Calculated properties

Aurivillius-phase SrBi2Ta2O9 (space group Cmc21), interstitial Pd / DFT (r2SCAN) / Bader charge of the Pd atom (defect charge +4): 0.93 e / Bader charge of the Pd atom (defect charge +3): 0.89 e / Bader charge of the Pd atom (defect charge +2): 0.78 e / Bader charge of the Pd atom (defect charge +1): 0.47 e / Bader charge of the Pd atom (defect charge 0): 0.07 e
Al$_7$BN$_8$ (space group No. 8), palladium interstitial ($\mathrm{Pd_{i}}$), an ordered alloy / DFT (r2SCAN) / Bader charge of the Pd atom (defect charge +4): 0.84 e / Bader charge of the Pd atom (defect charge +2): 0.36 e / Bader charge of the Pd atom (defect charge +1): 0.05 e / Bader charge of the Pd atom (defect charge 0): -0.33 e